Cs3Mn2SnBr9 (P-3m1) by r²SCAN + spin-orbit coupling → orbital moments (spins along c, Mn) 0.014 μB, orbital moments (spins along a, Mn) 0.014 μB
ZrRhPt6 (P4/mmm) by r²SCAN + spin-orbit coupling → orbital moments (spins along c, Rh) 0.054 μB, orbital moments (spins along a, Zr) -0.006 μB, orbital moments (spins along a, Rh) 0.104 μB
La2Mg4FePt (Amm2) by r²SCAN + spin-orbit coupling → orbital moments (spins along c, Fe) 0.056 μB
NbMn2Pt (P4/mmm) by r²SCAN + spin-orbit coupling → orbital moments (spins along c, Nb) -0.028 μB, orbital moments (spins along c, Mn) 0.033 μB, orbital moments (spins along a, Mn) 0.022 μB
FeCo2Ga4 (I4/mmm) by r²SCAN + spin-orbit coupling → orbital moments (spins along c, Fe) 0.039 μB, orbital moments (spins along a, Fe) 0.049 μB
MoMnIr6 (P4/mmm) by r²SCAN + spin-orbit coupling → orbital moments (spins along c, Mo) 0.014 μB, orbital moments (spins along [110], Mo) -0.005 μB
V2PtN (R-3m) by r²SCAN + spin-orbit coupling → orbital moments (spins along c, Pt) -0.007 μB
C6H8GdNO9S (P-1) by r²SCAN + spin-orbit coupling → orbital moments (spins along [1 0.16 0.01], Gd) 0.014 μB, orbital moments (spins along [0.15 1 0.65], Gd) 0.014 μB
Mn2Pt9Zn (P4/mmm) by r²SCAN + spin-orbit coupling → orbital moments (spins along c, Mn) 0.023 μB, orbital moments (spins along a, Mn) 0.025 μB
Sc2Zr3Fe2 (C2/m) by r²SCAN + spin-orbit coupling → orbital moments (spins along [0.62 0 1], Sc) -0.002 μB, orbital moments (spins along [0.62 0 1], Fe) 0.029 μB, orbital moments (spins along b, Sc) -0.002 μB, orbital moments (spins along b, Fe) 0.027 μB
MnFe14Ge (Cmmm) by r²SCAN + spin-orbit coupling → orbital moments (spins along b, Mn) 0.002 μB, orbital moments (spins along c, Mn) 0.005 μB
Mn6ZnGe6 (P6/mmm) by r²SCAN + spin-orbit coupling → orbital moments (spins along c, Mn) 0.023 μB, orbital moments (spins along a, Mn) 0.018 μB
Cs2TlMoCl6 (Fm-3m) by r²SCAN + spin-orbit coupling → orbital moments (spins along [1 1 −1], Cl) 0.002 μB, orbital moments (spins along [1 −1 0], Cl) 0.002 μB
CrCoAs (P-62m) by r²SCAN + spin-orbit coupling → orbital moments (spins along c, Cr) -0.003 μB, orbital moments (spins along c, Co) 0.037 μB, orbital moments (spins along a, Cr) -0.006 μB, orbital moments (spins along a, Co) 0.039 μB
Ba2FeO3F (P4/nmm) by r²SCAN + spin-orbit coupling → orbital moments (spins along c, Fe) 0.019 μB, orbital moments (spins along [110], Fe) 0.020 μB
CrCoNi2 (Pmmn) by r²SCAN + spin-orbit coupling → orbital moments (spins along c, Cr) 0.002 μB, orbital moments (spins along c, Ni) 0.016 μB, orbital moments (spins along a, Cr) 0.003 μB, orbital moments (spins along a, Co) 0.070 μB, orbital moments (spins along a, Ni) 0.018 μB
Na2Cr2SnSe6 (C2/m) by r²SCAN + spin-orbit coupling → orbital moments (spins along [1 0 −0.47], Cr) -0.003 μB, orbital moments (spins along b, Cr) -0.003 μB
inverse trirutile Cr2WO6 (P42/mnm) by r²SCAN + spin-orbit coupling → orbital moments (spins along c, Cr) -0.027 μB
FeNi2B (Pnma) by r²SCAN + spin-orbit coupling → orbital moments (spins along b, Fe) 0.051 μB, orbital moments (spins along c, Fe) 0.057 μB, orbital moments (spins along c, Ni) 0.017 μB
BaLaMnS4 (Cmcm) by r²SCAN + spin-orbit coupling → orbital moments (spins along b, La) -0.001 μB, orbital moments (spins along b, Mn) 0.005 μB, orbital moments (spins along c, La) -0.002 μB, orbital moments (spins along c, Mn) 0.004 μB
Cs2CrCl5 (P4/mmm) by r²SCAN + spin-orbit coupling → orbital moments (spins along c, Cr) -0.012 μB
AgMnScCl6 (P-31c) by r²SCAN + spin-orbit coupling → orbital moments (spins along c, Mn) 0.005 μB, orbital moments (spins along [1 −1 0], Mn) 0.004 μB
Sc2Co3Cu (R-3m) by r²SCAN + spin-orbit coupling → orbital moments (spins along a, Sc) -0.013 μB
FrLiMnSe2 (I-4m2) by r²SCAN + spin-orbit coupling → orbital moments (spins along c, Mn) 0.019 μB, orbital moments (spins along [1 −1 0], Mn) 0.014 μB